Computed values

InGaZnO4 in the amorphous phase, In atom (with a share of the trapped electrons; neighbours O at 2.08, 2.10 and 2.11 Å; nearest metal In at 2.95 Å; 6.15 Å from the defect) at an O vacancy holding one H (charge -1; as H on metal; the missing O was bonded to 3 In; nearest metals In at 1.9 Å, In at 2.0 Å, In at 2.2 Å, Zn at 3.0 Å and In at 3.1 Å) / DFT-r2SCAN (remark: not checked against measurements; a learned potential made the glass; it may ionize in a larger cell; metals trap two of the electrons, and in HSE06 such forms are almost never as stable as charge +1; without the cell's charged background, about 0.2 eV higher per unit of positive charge; with the core hole its sign may differ) / initial-state In 1s binding-energy shift (relative to its element's mean in the defect-free film) 0.06 eV / initial-state In 1s binding-energy shift (relative to the same atom without the defect) -0.09 eV